With LDA, we obtain for BiCsF₄ (No. 166) (remark: without LO-TO splitting) an ω_max(Γ) of 445 cm⁻¹. With r²SCAN, we obtain for rutile GeO2 (P42/mnm) (at 10 GPa) a computed lowest direct bandgap of 2.733 eV. Experimentally, GeO2 (rutile, P42/mnm) at ambient pressure has a band gap of 4.68 eV. With GGA-PBEsol, we obtain for C₂HfNb (No. 123) a D(E) averaged from about 0.2 eV below to about 0.2 eV above E_F of 0.304 states/eV per atom and an average electron speed at the Fermi level of 6.931 10⁵ m/s. With rigid-ion Morse (force field), we obtain for tausonite (O₃SrTi) (-3% uniaxial strain along [111]) a strain energy of 10.62 meV per atom and a uniaxial stress (+ tensile, − compressive) of -9.440 GPa. Calculations on rock-salt CTi (No. 225) with GGA-PBEsol (remark: without LO-TO splitting) yield an ω_max(Γ) of 540 cm⁻¹. Calculations on PdSi₂Ti (No. 47) with PET-OMat-S (machine-learned potential) yield a B_0 of 143 GPa. Calculations on AlMg₁₄Sb (No. 187) (-1.2% biaxial strain in the (10-10) plane) with r²SCAN yield a D(E) averaged from about 0.4 eV below to about 0.4 eV above E_F of 0.360 states/eV per atom. With PET-OMAD-S+D3(BJ) (machine-learned potential), we obtain for Sb2Se3 (Pnma) (+1% biaxial strain in the (100) plane) a strain energy of 1.405 meV per atom and an average in-plane stress (tensile positive) of 0.895 GPa. With r²SCAN, we obtain for AlGa₅N₆ (No. 146) (-2.4% biaxial strain in the (0001) plane) an out-of-plane strain ε_⊥ for the (0001) orientation of 1.151 %. With PBE+D3(BJ), we obtain for HfTaTe₆V (No. 156) an average volume per atom of 25.7 Å³ per atom. Calculations on Na2ZnGeO4 (Pmm2) with MACE-MPA-0 (machine-learned potential) (remark: without LO-TO splitting) yield an ω_max(Γ) of 574 cm⁻¹. Calculations on Zn4S3Te (P3m1) with GGA-PBEsol yield a B_0 of 68 GPa. Calculations on Fe₄PbSi₃ (No. 146) with revPBE (remark: doubtful: it includes the strain energy of another functional's geometry) yield a ΔH_f of 0.04 eV per atom. Calculations on SnSi2Ge3 (P3m1) with GFN1-xTB (tight binding) yield a wavenumber of the lowest-lying optical phonon at the Brillouin zone centre (negative if imaginary) of 39.45 cm⁻¹. Calculations on InGaSe2Te (R3m) with LDA (remark: doubtful: it includes the strain energy of another functional's geometry) yield a ΔH_f of -0.35 eV per atom. With GGA-PBEsol, we obtain for Hf₂O₆SnSr (No. 25) an electron band mass of 1.31 m0. With GGA-PBE, we obtain for NbTi3O8 (C2/m) an average volume per atom of 11.0 Å³ per atom. Calculations on InCu3O2 (Pmma) with optB88-vdW yield an average volume per atom of 16.0 Å³ per atom. With rev-vdW-DF2, we obtain for Au₂S₄W (No. 111) an average volume per atom of 24.6 Å³ per atom. Calculations on C₄CoLu₂ (No. 72) with GGA-PBE yield a net magnetic moment μ of 0.07 μB/atom. Calculations on Ni2Y (Fd-3m) with PET-OMat-S (machine-learned potential) yield an isotropic shear modulus μ (Hill approximation) of 46.95 GPa, a VRH Young's modulus of 124.2 GPa, a c11 of 165.1 GPa, a c12 of 92.54 GPa, a c44 of 55.81 GPa and a ν_H of 0.323. Calculations on ordered In₀.₇₅Ga₀.₂₅As (No. 160) with r²SCAN yield an a of 4.244 Å, a unit-cell parameter c of 41.65 Å, a density ρ of 5.473 g/cc, an avg. NN distance r_NN of 2.570 Å, a d_min(Ga–first shell) of 2.454 Å and a distance from Ga to its farthest first-shell neighbor of 2.558 Å. Calculations on HgMnS₂ (No. 160) with GGA-PBEsol (remark: not the ground state) yield a ΔH_f of -0.28 eV per atom. With revTPSS, we obtain for Mo₃N₄Ta (No. 10) a D(E) averaged from about 0.2 eV below to about 0.2 eV above E_F of 0.480 states/eV per atom.